Calculated properties

| Crystal | Symmetry | System | Theory | Remark | Result |
|---|---|---|---|---|---|
| In5ScTi4 | #123 | (1 0 1) facet, film 11.9 angstroms in thickness | optPBE-vdW | doubtful | average DOS within approximately ±0.2 eV of the Fermi level 0.910 states/eV per atom; near-EF spin polarization 18.83 %; maximum site-projected spin moment 1.053 Bohr magnetons |
| F6HgNaRb2 | #87 | (1 0 0) facet, film 12.3 angstroms in thickness | vdW-DF3-opt2 | - | average DOS within approximately ±0.2 eV of the Fermi level 0.872 states/eV per atom |
| C3Mo2Sc2 | #12 | (0 0 1) facet, film 10.3 angstroms in thickness | GGA-PBEsol | - | average DOS within approximately ±0.2 eV of the Fermi level 0.600 states/eV per atom |
| Co2Sc2Zn | - | (100) thin film, thickness t ≈ 10 Å (ordered-cell indices), Mn substitution at the outermost Co sites | GGA-PBEsol | - | average DOS within approximately ±0.2 eV of the Fermi level 0.997 states/eV per atom; near-EF spin polarization -29.68 %; maximum site-projected spin moment 2.870 Bohr magnetons |
| TiSi (titanium monosilicide) | #63 | (0 1 0) facet, film 14.0 angstroms in thickness | HSE | - | average DOS within approximately ±0.2 eV of the Fermi level 0.523 states/eV per atom |
| Ru2PtAl3 | Cmmm | (100) surface, 8.4 Å film | LDA | - | average DOS within approximately ±0.2 eV of the Fermi level 0.615 states/eV per atom |
| AsMo2S2 | #11 | (0 1 0) facet, film 9.5 angstroms in thickness | r2SCAN+SOC | - | average DOS within approximately ±0.2 eV of the Fermi level 0.356 states/eV per atom |
| NbSbTi | #107 | (1 0 0) facet, film 7.0 angstroms in thickness | GGA-PBEsol | - | average DOS within approximately ±0.2 eV of the Fermi level 1.271 states/eV per atom |
| MoAs2 (molybdenum diarsenide) | #12 | (1 1 0) facet, film 12.1 angstroms in thickness | LDA | - | average DOS within approximately ±0.2 eV of the Fermi level 0.601 states/eV per atom |
| NiRhSb2Sr | #129 | (1 0 0) facet, film 8.9 angstroms in thickness | r²SCAN | - | average DOS within approximately ±0.2 eV of the Fermi level 0.572 states/eV per atom |
| MnTa3 | #123 | - | HISS+SOC | - | average DOS within approximately ±0.2 eV of the Fermi level 0.459 states/eV per atom; mean Fermi velocity ⟨vF⟩ 6.398 10⁵ m/s |
| LiO3 | Imm2 | (010) surface, 7.5 Å film | GGA-PBEsol | - | average DOS within approximately ±0.2 eV of the Fermi level 0.197 states/eV per atom |
| N4Nb2TiZr | #156 | (11-20) facet, film 6.0 angstroms in thickness | HSE | - | average DOS within approximately ±0.2 eV of the Fermi level 0.374 states/eV per atom |
| TiMo6 | Fmmm | (100) surface, 7.8 Å film | r2SCAN+SOC | - | average DOS within approximately ±0.2 eV of the Fermi level 0.924 states/eV per atom |
| Zr4RhGa | I422 | (100) surface, 16.6 Å film | HSE | - | average DOS within approximately ±0.2 eV of the Fermi level 0.649 states/eV per atom |
| CuGe2Hf2 | #12 | (0 1 0) facet, film 7.6 angstroms in thickness | r²SCAN | - | average DOS within approximately ±0.2 eV of the Fermi level 0.658 states/eV per atom |
| SrIrNiZn | - | (11-20) film, about 8 Å thick, with Co for the outermost Ir | GGA-PBEsol | - | average DOS within approximately ±0.2 eV of the Fermi level 0.978 states/eV per atom; near-EF spin polarization -31.87 %; maximum site-projected spin moment 1.472 Bohr magnetons |
| AuCuPdSn2 | - | (11-20) thin film, thickness t ≈ 9 Å (ordered-cell indices), Sb substitution at the outermost Sn sites | HSEsol | - | average DOS within approximately ±0.2 eV of the Fermi level 0.248 states/eV per atom |
| Hf2MoPd | #225 | (1 1 0) facet, film 11.5 angstroms in thickness | r²SCAN | - | average DOS within approximately ±0.2 eV of the Fermi level 0.704 states/eV per atom |
| Te (tellurium) | #221 | (0 0 1) facet, film 13.0 angstroms in thickness | HSE | - | average DOS within approximately ±0.2 eV of the Fermi level 0.466 states/eV per atom |
| Au2Ga2Y | #129 | - | r2SCAN+SOC | - | average DOS within approximately ±0.2 eV of the Fermi level 0.425 states/eV per atom |
| YScSe2 | P-3m1 | - | HISS | - | average DOS within approximately ±0.2 eV of the Fermi level 0.438 states/eV per atom; mean Fermi velocity ⟨vF⟩ 5.090 10⁵ m/s |
| CGaV2 | #194 | (10-10) facet, film 7.5 angstroms in thickness | GGA-PBEsol | - | average DOS within approximately ±0.2 eV of the Fermi level 0.845 states/eV per atom |
| Rh5Zn | P4/mmm | (101) surface, 10.5 Å film | HSE | - | average DOS within approximately ±0.2 eV of the Fermi level 0.809 states/eV per atom |
| LaRh2Zn5 | #71 | - | r²SCAN | - | average DOS within approximately ±0.2 eV of the Fermi level 0.420 states/eV per atom |
| Sc6Sb5Se | C2/m | (010) surface, 18.3 Å film | r2SCAN+D3(BJ)-ATM | - | average DOS within approximately ±0.2 eV of the Fermi level 0.349 states/eV per atom |
| ordered Zr0.5Ti0.5N | #141 | - | LDA | - | average DOS within approximately ±0.2 eV of the Fermi level 0.412 states/eV per atom |
| AsCaGeRu2 | #107 | - | LDA | - | average DOS within approximately ±0.2 eV of the Fermi level 0.550 states/eV per atom |
| Au8Ir | #139 | - | HSE | - | average DOS within approximately ±0.2 eV of the Fermi level 0.384 states/eV per atom |
| IrRh2Pt | R-3m | (10-10) surface, 7.8 Å film | GGA-PBEsol | - | average DOS within approximately ±0.2 eV of the Fermi level 1.582 states/eV per atom |
| AsGa3InN3 | #8 | - | HSE | - | average DOS within approximately ±0.2 eV of the Fermi level 0.032 states/eV per atom |
| Ag2Al | #129 | (1 0 1) facet, film 11.1 angstroms in thickness | AM05 | - | average DOS within approximately ±0.2 eV of the Fermi level 0.348 states/eV per atom |